Calculated properties

When the (001) surface plane of Hf7TiO16 (P1) is calculated with r²SCAN, the surface energy is 1.5 J/m².
When the (113) surface of Hf3Zn5 (Cmcm) is calculated with r²SCAN, the work function is 4.0 eV.